First-principles data

HSE06 hybrid DFT gives NbKRb₂OF₅ [I4mm, #107] a maximum absolute local magnetic moment on Nb (atomic-sphere integration) of 0.39 μ_B.